{"formula": "Si(111), with one F on each top Si atom", "case": "etch step (*Si)SiF3 + Cl2(g) → *SiCl + SiClF3(g) (Cl2 breaking the last Si-Si back bond; once the site has reacted with 2 F2), 1.15 nm² cell", "xc": "r2SCAN+rVV10", "remark": "an adsorbed atom starts beneath the surface; may include the relief of strain in an etched pit", "Δμ per cell along the outward normal (final minus initial surface, any gaseous product removed) [e Å]": 0.12}
{"formula": "(101) face of α-cristobalite (SiO2) bearing 4.9 single silanols (≡Si–OH) per square nanometre", "case": "reaction Zn-O-H* + SiH3(NiPr2) → Zn-O-SiH3* + HNiPr2 (next cycle's ligand exchange; following O-H* + ZnMe2 → O-ZnMe* + CH4 and then O-ZnMe* + H2O → O-Zn(OH)* + CH4; the grafted Zn is bonded to one O and one OH of the surface), 1.63 nm² cell", "xc": "r2SCAN+rVV10", "remark": "the reference surface relaxed to a lower form", "reaction-induced change in the cell's outward surface dipole, with any gaseous byproduct removed, relative to the surface before the step [e Å]": -0.04}
{"formula": "β-Si3N4(0001) with 6.0 OH and 6.0 NH per nm²", "case": "etch step (*N)2(*NH)SiF + HF(g) → (*N)(*NH)SiF2 + *NH (HF breaking the Si-N back bond (to *N), with a neighbouring group of the surface as the proton's relay), 1.50 nm² cell", "xc": "r2SCAN+rVV10", "remark": "the surface is metastable, as it has a lower form", "change in the slab's outward dipole per simulation cell from the unreacted surface to the products before desorption [e Å]": 0.47}
{"formula": "(110)-oriented germanium in which every top surface atom carries one H atom", "case": "etch step (*Ge)(*GeH)2GeH + CF2(g) → (*Ge)(*GeH)GeH-CF2-*GeH (CF2 inserting into the Ge-Ge chain bond), 1.36 nm² cell", "xc": "r2SCAN+rVV10", "μ⊥(TS) − μ⊥(initial surface) per cell, positive toward the vacuum [e Å]": -0.02, "Hirshfeld charge at the saddle point on the C atom taking part in the reaction [e]": 0.11, "change in the slab's outward dipole per simulation cell from the unreacted surface to the products before desorption [e Å]": -0.25}
{"formula": "(2×1) Si0.5Ge0.5(100) with one hydrogen atom chemisorbed on each atom of the surface dimers", "case": "etch step (*Ge)(*Si)Ge(OH)2 + H2O(g) + H2O(g) → (*Ge)Ge(OH)3 + *SiH + H2O(g) (H2O breaking the Ge-Si back bond, with a second H2O as the proton's relay; once the site has reacted with 1 H2O), at the Ge that starts bonded to O at 1.79, O at 1.80, Si at 2.40 and Ge at 2.44 Å, whose 2.40 Å bond breaks, 1.22 nm² cell", "xc": "r2SCAN+rVV10", "remark": "one random arrangement of the alloy", "μ⊥(TS) − μ⊥(initial surface) per cell, positive toward the vacuum [e Å]": 0.14, "Hirshfeld charge at the saddle point on the Si atom taking part in the reaction [e]": -0.08, "Hirshfeld charge at the saddle point on the Ge atom taking part in the reaction [e]": 0.43, "Δμ per cell along the outward normal (final minus initial surface, any gaseous product removed) [e Å]": -0.08}